First-principles data

compound  system  theory  remark  result
an antiparallel bilayer of PtSe2 on SnS2 in AbC CbA stacking  sites lettered from the bottom, anions in capitals, strained to a common lattice  optB86b-vdW  not checked against measurements; sensitive to the choice of valence shells  energy relative to AbC AcB stacking 89.35 meV per unit cell; interlayer spacing between the facing atomic planes 3.659 Å
midpoint configuration between AbC AcB and AbC BaC in antiparallel-stacked bilayer SnS2  under +2% biaxial strain, stacking listed bottom to top, anions in uppercase  DFT-LDA  not checked against measurements  energy relative to AbC AcB stacking 26.38 meV per unit cell; interlayer spacing between the facing atomic planes 2.898 Å
AbC CbA-stacked bilayer PtSe2 with antiparallel layer orientation  under +4% biaxial strain, stacking listed bottom to top, anions in uppercase  HSE06-D3(BJ) on r2SCAN+rVV10 geometries  not checked against measurements; sensitive to the layer spacing, which this method didn't relax  energy relative to AbC AcB stacking 255.80 meV per unit cell
an antiparallel bilayer of ZrSe2 midway between AbC AcB and AbC BaC stacking  at -2% biaxial strain, sites lettered from the bottom, anions in capitals  rev-vdW-DF2  not checked against measurements; rough, as the gap is nearly or fully closed; sensitive to the choice of valence shells  energy relative to AbC AcB stacking 12.68 meV per unit cell; interlayer spacing between the facing atomic planes 3.138 Å
antiparallel bilayer of PtSe2 on HfSe2 in AbC CbA stacking  stacking notation starts at the bottom, capitals mark anions, common in-plane lattice imposed on the layers  DFT-LDA  not checked against measurements  energy relative to AbC AcB stacking 85.98 meV per unit cell; interlayer spacing between the facing atomic planes 3.551 Å; electrostatic potential step (vacuum above minus below) 190.8 mV
AbC CbA-stacked bilayer PtS2 with antiparallel layer orientation  under +2% biaxial strain, stacking listed bottom to top, anions in uppercase  optB86b-vdW  not checked against measurements; sensitive to the choice of valence shells  energy relative to AbC AcB stacking 120.84 meV per unit cell; interlayer spacing between the facing atomic planes 3.639 Å
an antiparallel bilayer of HfS2 midway between AbC AcB and AbC BaC stacking  at +2% biaxial strain, sites lettered from the bottom, anions in capitals  HSE06-D3(BJ) on r2SCAN+rVV10 geometries  not checked against measurements; sensitive to the layer spacing, which this method didn't relax  energy relative to AbC AcB stacking 19.03 meV per unit cell
an antiparallel bilayer of HfSe2 in AbC CbA stacking  at +2% biaxial strain, sites lettered from the bottom, anions in capitals  rev-vdW-DF2  not checked against measurements; sensitive to the choice of valence shells  energy relative to AbC AcB stacking 68.45 meV per unit cell; interlayer spacing between the facing atomic planes 3.639 Å
antiparallel bilayer of SnSe2 on ZrSe2 in AbC CbA stacking  stacking notation starts at the bottom, capitals mark anions, common in-plane lattice imposed on the layers  rev-vdW-DF2  not checked against measurements; sensitive to the choice of valence shells  energy relative to AbC AcB stacking 82.03 meV per unit cell; interlayer spacing between the facing atomic planes 3.617 Å
antiparallel bilayer of HfSe2 on ZrSe2 midway between AbC AcB and AbC BaC stacking  stacking notation starts at the bottom, capitals mark anions, common in-plane lattice imposed on the layers  optB86b-vdW  not checked against measurements; sensitive to the choice of valence shells  energy relative to AbC AcB stacking 14.37 meV per unit cell; interlayer spacing between the facing atomic planes 3.181 Å
antiparallel bilayer of SnS2 on HfS2 midway between AbC AcB and AbC BaC stacking  stacking notation starts at the bottom, capitals mark anions, common in-plane lattice imposed on the layers  DFT-LDA  not checked against measurements  energy relative to AbC AcB stacking 22.63 meV per unit cell; interlayer spacing between the facing atomic planes 2.968 Å; electrostatic potential step (vacuum above minus below) 9.5 mV
antiparallel bilayer of PtSe2 on HfS2 midway between AbC AcB and AbC BaC stacking  stacking notation starts at the bottom, capitals mark anions, common in-plane lattice imposed on the layers  HSE06-D3(BJ) on r2SCAN+rVV10 geometries  not checked against measurements; sensitive to the layer spacing, which this method didn't relax  energy relative to AbC AcB stacking 31.61 meV per unit cell